formula  symmetry  case  observed  functional  remark  result
ordered Ge$_{1.5}$Si$_{1.5}$N$_4$  R3  carbon replacing nitrogen (next to 3 Si), site fraction 1/16  -  PBEsol  doubtful  computed widest gap near the Fermi level 1.354 eV
metallic silver  -  (1 1 1) surface plane, 9.4 Å slab  work function 4.6 eV (single crystal, (111) face, UPS secondary electron cutoff)  PBE+D3  -  work function 4.52 eV
gallium aluminum phosphide GaAl$_2$P$_3$  P3m1  (11$\bar{2}$0) surface plane, 7.8 Å slab  -  HSE06@PBE  -  electron affinity 4.01 eV
ordered Hf$_{0.4}$Zr$_{0.2}$Ti$_{0.4}$N  C2/m  neutral hafnium-on-titanium antisite, 30-atom cell, μ$_i$ = μ$_i$(pure element)  -  PBEsol  -  defect formation energy -0.02 eV
GeSiW  I4mm  (1 0 0) surface plane, 4.9 Å slab  -  PBE  -  work function 4.78 eV
tantalum tungsten telluride TaWTe$_4$  P$\bar{6}$m2  neutral tungsten self-interstitial, 24 atoms per supercell  -  r2SCAN+rVV10  -  density of states within about 0.4 eV of the Fermi level 0.469 states/eV per atom
red copper oxide  Pn$\bar{3}$m  neutral copper monovacancy, copper-rich, 24 atoms/cell  -  r2SCAN  doubtful: it includes the strain energy of another functional's geometry  defect formation energy 0.55 eV
TiSiO4  Cmmm  (010) surface, 12.5 Å film  -  PBE+U  -  electron affinity 5.96 eV
sodium mercury phosphide Na$_4$HgP$_2$  R$\bar{3}$m  selenium replacing phosphorus, site fraction 1/8  -  LDA  -  substitution energy -0.76 eV
fluorite-type Al$_2$Cu  Fm$\bar{3}$m  (1 1 0) surface plane, 6.1 Å slab  -  PBEsol  -  work function 4.52 eV
cesium silver copper oxide Cs$_2$AgCuO$_2$  C2/m  (0 1 0) surface plane, 8.9 Å slab  -  revPBE  doubtful: it includes the strain energy of another functional's geometry  surface energy 0.23 J/m²
rock-salt tantalum(IV) carbide  Fm$\bar{3}$m  (0 0 1) surface plane, 6.7 Å slab  TaC (phase not stated): mean surface energy 1.29 J/m² (1373 K)  PBEsol  doubtful: it includes the strain energy of another functional's geometry  surface energy 1.83 J/m²
rock-salt yttrium(III) nitride  Fm$\bar{3}$m  (0 0 1) surface plane, 22.1 Å slab  -  r2SCAN  -  mean distance to the nearest neighbour 2.405 Å; distance between the film's outermost nuclei 19.47 Å; shortest distance between two atoms 2.342 Å
ordered Hf$_{0.4}$Ti$_{0.6}$N  C2/m  oxygen replacing nitrogen (site 1 of 3), site fraction 1/15  -  PBEsol  -  lattice constant a 10.19 Å; lattice constant b 3.078 Å; lattice constant c 7.536 Å; mean distance from the doped site to its 6 nearest neighbours 2.261 Å; change in volume per atom 0.262 %
Hf$_6$SSe$_{10}$Te  -  nanosheet  -  PBE  -  electron affinity 4.97 eV
ordered NbWS$_{2.5}$Se$_{1.5}$  P3m1  neutral selenium monovacancy (site 1 of 3), 36 atoms per supercell  -  GFN1-xTB (tight binding)  -  density of states within about 0.4 eV of the Fermi level 0.562 states/eV per atom
Be$_2$BrN$_2$Y  P$\bar{6}$m2  (11$\bar{2}$0) surface plane, 9.4 Å slab  -  PBE  doubtful: the cells may differ in a second way, such as a distortion that only some of them made, so their differences needn't come from the stated change  computed smallest direct gap 1.091 eV
AuAg intermetallic  -  (11$\bar{2}$0)-oriented slab, ~9 Å thick ({110} of the parent cubic lattice), outermost Ag replaced by Hg  -  PBE  -  density of states within about 0.2 eV of the Fermi level 0.317 states/eV per atom
moly disulfide  -  antimony replacing sulfur in a sheet, 4.17% Sb-doped  -  HSE03  doubtful: the k-mesh, or the interpolation on it, may be too coarse  electron affinity 5.53 eV
ordered MgGe$_{0.5}$Si$_{0.5}$O$_3$  R3  iron replacing germanium, site fraction 1/4  -  PBE  -  substitution energy 1.58 eV
wurtzite AlP  P63mc  (10-10) surface, 13.5 Å film  -  PBE  -  ionization potential 5.67 eV
zirconium(IV) oxide  P4$_2$/nmc  (1 0 0) surface plane, 7.2 Å slab  ZrO2 (tetragonal, P42/nmc): mean surface energy 0.9 J/m² (powder, nanostructure, surface enthalpy, nanocrystalline, area from XRD crystallite size, oxide melt solution calorimetry)  r2SCAN  doubtful: it includes the strain energy of another functional's geometry  surface energy 1.18 J/m²
InAs  -  (110) film, about 11 Å thick  -  HSE06@PBE  -  ionization potential 5.17 eV
ordered BiSbS$_{0.5}$Te$_{2.5}$  Pm  bromine replacing sulfur, site fraction 1/4  -  r2SCAN+D3(BJ)  -  computed widest gap near the Fermi level 0.623 eV; computed gap between filled and empty levels 0.000 eV
ScAg2Al  Fm-3m  (110) surface, 9.2 Å film  -  PBE  -  computed band gap 0.00 eV
zircon-type scandium orthoarsenate  I4$_1$/amd  -  -  PBE  -  energy of formation -2.23 eV per atom
hafnium zirconium titanium nitride HfZrTiN$_3$  Imm2  -  -  PET-MAD-S 1.6 (machine-learned potential)  -  shear modulus (Hill average) 136.3 GPa; Young's modulus (Hill average) 340.0 GPa; Poisson's ratio (Hill average) 0.247; longitudinal speed of sound in a polycrystal 6.753 km/s; transverse speed of sound in a polycrystal 3.914 km/s; elastic Debye temperature 578.3 K
Fe3NiSb7As  Pm  -  -  PET-OMat-S (machine-learned potential)  -  transverse speed of sound in a polycrystal 2.486 km/s; elastic Debye temperature 302.8 K
ordered Rb$_{0.5}$K$_{0.5}$Cu$_3$S$_2$  Cm  -  -  PBEsol  doubtful  hole mass (harmonic mean over directions) 0.705 m_e
Pt2STe2Se  P3m1  -  -  PBE+D3(BJ)  -  density 10.04 g/cm³; mean distance to the nearest neighbour 2.576 Å; lattice constant a 3.879 Å; lattice constant c 9.595 Å; mean distance from Se to its 3 nearest neighbours 2.575 Å; mean distance from Te to its 3 nearest neighbours 2.640 Å
W2Ta  P-3m1  (10-10) surface, 11.8 Å film  -  EAM (force field)  -  surface energy 2.83 J/m²
copper zinc sulfide CuZnS$_2$  P3m1  (11$\bar{2}$0) surface plane, 7.5 Å slab  -  PBE  -  work function 5.80 eV